Calculated properties

With DFT (r2SCAN), we obtain for RbC4O4N3H2 (P-1) a net magnetic moment μ of 0.00 μB per atom.
With r²SCANh, we obtain for Ga7Cu8SiO16 (C2/m) a net magnetic moment μ of 0.00 μB per atom.
Calculations on Al5Co2Ta (I4/mmm) with DFT (r2SCAN) yield a net magnetic moment μ of 0.00 μB per atom.
With r²SCAN+U, we obtain for YCoW2O8 (Pc) a net magnetic moment μ of 0.25 μB per atom.
Calculations on PtTaTe5 (Cmcm) with rev-vdW-DF2 yield a net magnetic moment μ of 0.00 μB per atom.
Calculations on CrCu7Sr16O28 (P1) with r²SCAN+U (remark: the magnetic order is undecided) yield a net magnetic moment μ of 0.06 μB per atom.
With DFT (r2SCAN), we obtain for V3YO9 (C2/c) a net magnetic moment μ of 0.00 μB per atom.
Calculations on Ba2SeO5 (I4mm) with r²SCAN+rVV10 yield a net magnetic moment μ of 0.00 μB per atom.
With r²SCAN+rVV10, we obtain for monoclinic GaAlO3 (C2/m) a net magnetic moment μ of 0.00 μB per atom.
Calculations on AuZn16Tl15Li16S32 (P1) with r²SCANh yield a net magnetic moment μ of 0.00 μB per atom.
With r²SCAN+rVV10, we obtain for Zn2Ge2SbP3 (C2) a net magnetic moment μ of 0.00 μB per atom.
With r²SCAN+U, we obtain for SnNi3Zn4Mg24O32 (I4/mmm) (remark: the magnetic order is undecided) a net magnetic moment μ of 0.00 μB per atom.
With r²SCAN+rVV10, we obtain for Bi24PtSb7S48 (P1) (remark: the magnetic order is undecided) a net magnetic moment μ of 0.01 μB per atom.
Calculations on CoFe3B4 (Pm) with DFT (r2SCAN) yield a net magnetic moment μ of 0.00 μB per atom.
Calculations on PtScP (Pnma) with DFT (r2SCAN) yield a net magnetic moment μ of 0.00 μB per atom.
With r²SCAN+rVV10, we obtain for MnCu4Te4 (I-42m) a net magnetic moment μ of 0.41 μB per atom.